Simulation summary

When interstitial Li in DyNbO4 (I41/a) is calculated with r²SCAN, against HSE06's band edges (remark: 4f levels left out), the defect's donor level, below the conduction-band bottom is 0.94 eV and the defect's deepest level, from the nearer band edge is 0.94 eV.
We ran r²SCAN, against HSE06's band edges on a manganese-for-germanium substitution in Ba5Ge2N6 (C2/c) and found that its defect's donor level, below the conduction-band bottom is 0.06 eV, its defect's acceptor level, above the valence-band top is 2.21 eV and its defect's deepest level, from the nearer band edge is 1.03 eV.
We ran a hydrogen-like model (on r²SCAN's band mass) on Bi on Sn's site in SnNbO4 (Cm) (remark: a hydrogen-like estimate) and found that its defect's donor level, below the conduction-band bottom is 0.01 eV and its defect's deepest level, from the nearer band edge is 0.01 eV.
We ran r²SCAN+rVV10, against HSE06's band edges on interstitial Ni in Ag2GeTe2S (Cmc21) and found that its defect's donor level, below the conduction-band bottom is 0.52 eV and its defect's deepest level, from the nearer band edge is 0.17 eV.
We ran r²SCAN, against HSE06's band edges on an indium-for-tin substitution in Sn5W8O22 (P6_3/m) and found that its defect's donor level, below the conduction-band bottom is 2.09 eV, its defect's acceptor level, above the valence-band top is 0.98 eV, its defect's deepest level, from the nearer band edge is 0.98 eV, its peak of the defect's emission is 0.79 eV and its defect's classical barrier to capture is 0.27 eV.
When a nickel-for-aluminum substitution in YAl7N8 (Cm) is calculated with r²SCAN, against HSE06's band edges, the defect's donor level, below the conduction-band bottom is 3.73 eV, the defect's acceptor level, above the valence-band top is 2.09 eV, the defect's deepest level, from the nearer band edge is 2.09 eV, the peak of the defect's emission is 1.84 eV and the defect's classical barrier to capture is 1.44 eV.
When Sb on Te's site in AgGaTeS (Cc) is calculated with r²SCAN+rVV10, against HSE06's band edges, the defect's donor level, below the conduction-band bottom is 1.54 eV, the defect's acceptor level, above the valence-band top is 0.81 eV, the defect's deepest level, from the nearer band edge is 0.81 eV, the peak of the defect's emission is 0.66 eV and the defect's classical barrier to capture is 0.69 eV.
We ran r²SCAN, against HSE06's band edges on Ta on W's site in WO3 (Pbcm) and found that its defect's donor level, below the conduction-band bottom is 1.90 eV, its defect's acceptor level, above the valence-band top is 1.00 eV, its defect's deepest level, from the nearer band edge is 1.00 eV, its peak of the defect's emission is 1.46 eV and its defect's classical barrier to capture is 0.65 eV.